Computed values

| compound | space group | method | remark | bulk modulus B_0 [GPa] |
|---|---|---|---|---|
| monoclinic Ti2CPb | C2/m | PBEsol | - | 126 |
| orthorhombic U2Ce2B3C5 | Pmm2 | SevenNet-0 (machine-learned potential) | - | 147 |
| tetragonal BiMg2Li2As | P-4m2 | r²SCAN | - | 42 |
| orthorhombic AlTi3Rh6Ir6 | Fmm2 | PBEsol | - | 287 |
| tetragonal Mo2Nb | I4/mmm | PET-OMat-S (machine-learned potential) | - | 226 |
| HfTi3C2As2 | P3m1 | PET-MAD-S 1.6 (machine-learned potential) | - | 159 |
| monoclinic AlTi8Sb2 | C2/m | PBEsol | - | 113 |
| tetragonal Ni2PtRhGe2 | P4mm | PBEsol | - | 215 |
| rhombohedral CrGa2ScO6 | R3 | PET-OMat-S (machine-learned potential) | - | 181 |
| orthorhombic Mn4Sr2Si3Ge | Amm2 | SevenNet-l3i5 (machine-learned potential) | doubtful: it relaxed to a cell whose proportions differ from the given one's by over 8% | 60 |
| monoclinic NiMn2RhSe8 | C2/m | r2SCAN+rVV10 | not the ground state | 48 |
| Zn2AgF5 | Cmcm | PET-MAD-S 1.6 (machine-learned potential) | - | 69 |
| cubic IrFeTa6 | Pm-3 | PBEsol | - | 247 |
| In3Al2P4As | Imm2 | PBEsol | - | 72 |
| tetragonal Zn3AlMn4 | I4/mmm | MACE-MPA-0 (machine-learned potential) | - | 113 |
| triclinic SnPdAg2F8 | P-1 | PBEsol | - | 27 |
| monoclinic PbGe3Si14C2 | Pm | PET-MAD-S 1.6 (machine-learned potential) | - | 85 |
| Cd2HgSeTe2 | I-4m2 | Stillinger-Weber (force field) | - | 46 |
| monoclinic GaPtLa2 | P21/m | PBEsol | - | 66 |
| CaBi2O4 | Fdd2 | MACE-MPA-0 (machine-learned potential) | - | 81 |
| orthorhombic Al7NiTi4 | Immm | MACE-MPA-0 (machine-learned potential) | - | 135 |
| orthorhombic Al3TiZr4 | Fmmm | MACE-MPA-0 (machine-learned potential) | - | 110 |
| orthorhombic Cu2Rh3CoMo2 | C222 | r²SCAN | - | 261 |
| monoclinic BiLa3Te2 | C2/m | PBEsol | - | 59 |
| monoclinic VTiHf4N4 | Cm | r²SCAN | - | 224 |
| AgCu2Al4 | R-3m | PET-OMAD-S (machine-learned potential) | - | 93 |
| Ca3Y3P3TeS2 | Cm | HSE06 | - | 65 |
| BaSr2Zn3O6 | C2 | r²SCAN | - | 97 |
| monoclinic GaCaI3 | C2/m | PET-OMAD-S (machine-learned potential) | - | 10 |
| La2NiSb | Pnma | PBEsol | - | 61 |
| monoclinic InAl3Zn4La4 | Pm | r²SCAN | - | 56 |
| tetragonal Zn3AgBa2Sb4 | P-4m2 | PET-OMat-S (machine-learned potential) | - | 46 |